At the mBJ level, MgCu2SiTe3S in Pc shows a computed smallest direct gap of 1.367 eV.
At the DFT (PBEsol) level, an atomically thin sheet of AgBiSb₂Se₆ shows a computed smallest direct gap of 0.485 eV.
At the r²SCAN0 level, Ag₂O₄SiZn in No. 82 shows a computed smallest direct gap of 3.524 eV and a median energy of the optical transitions of 11.49 eV.
According to DFT (PBEsol), BaCaCdP₂ in No. 36 (with the lattice vectors of BaCaZnP₂) has a computed smallest direct gap of 0.981 eV.
According to hybrid DFT (HSE06), Mg₃O₈P₂ in No. 64 (biaxially strained by +2% in the (001) plane) has a computed smallest direct gap of 7.211 eV.
According to PBE0, BePbSe₃Sn in No. 11 has a computed smallest direct gap of 2.420 eV.
At the hybrid DFT (HSE06) level, MgN₄SiY₂ in No. 121 shows a computed smallest direct gap of 3.245 eV and a hole mass (harmonic mean over directions) of 1.591 m_e.
At the DD-RSH-CAM level, Br₃Cs₂I₂In₃ in No. 12 shows a computed smallest direct gap of 3.712 eV.
According to DD-r²SCANH, Br₃Si in No. 148 has a computed smallest direct gap of 7.024 eV.
According to hybrid DFT (HSE06), C₃Sc₄ in No. 220 (biaxially strained by +0.5% in the (001) plane) has a computed smallest direct gap of 1.046 eV, an energy relative to the unstrained cell of 0.479 meV/atom and a mean in-plane stress, positive in tension of 1.234 GPa.
According to GW (G₀W₀@r²SCAN), BBaGaO₄ in No. 62 has a computed smallest direct gap of 5.753 eV.
According to hybrid DFT (HSE06), Au₂BaF₂S₂Sr in No. 99 has a computed smallest direct gap of 1.454 eV.
According to MS2, MgCd2Hg2Te5 in I-4m2 (-1% uniaxial strain along [001]) has a computed smallest direct gap of 0.484 eV.
According to HSEsol, AgCdCuSiTe₄ in No. 82 (biaxially strained by +1.6% in the (001) plane) has a computed smallest direct gap of 0.978 eV.
According to HSE06+D3(BJ), CH₃Cl₃Sn in No. 62 (6 GPa) has a computed smallest direct gap of 4.883 eV.
According to B3LYP, LuNbO₄ in No. 13 has a computed smallest direct gap of 5.519 eV.
When unstrained Si (Fd-3m) is measured, the smallest direct gap is 3.4 eV (298 K, at Γ). According to HSEsol, hexagonal diamond Si in No. 194 ((11-20) in-plane biaxial strain of -3.6%, no out-of-plane cell relaxation) has a computed smallest direct gap of 1.403 eV.
According to B1WC, O₁₂Sn₃SrTi₄ in No. 38 has a computed smallest direct gap of 2.373 eV.
At the M06-SX level, ordered In₁.₅Al₀.₅O₃ in No. 36 (with the lattice vectors of Lu₃AlO₆) shows a computed smallest direct gap of 2.077 eV.
According to HISS, C₁₀H₁₀Br₂N₂ in No. 2 (4 GPa) has a computed smallest direct gap of 2.109 eV.
According to DD-RSH-CAM, Ba₂BiKO₅ in No. 71 (biaxially strained by -1.5% in the (010) plane) has a computed smallest direct gap of 4.670 eV.
According to DFT-LDA, C₂H₆O₆ in No. 14 has a computed smallest direct gap of 3.693 eV.
According to hybrid DFT (HSE06), In₂N₄SnZn in No. 6 (with the lattice vectors of ZnGa₂SnN₄) has a computed smallest direct gap of 1.053 eV.
At the mBEEF level, CdI₃ in No. 5 ((100) in-plane biaxial strain of +2.4%, no out-of-plane cell relaxation) shows a computed smallest direct gap of 2.465 eV.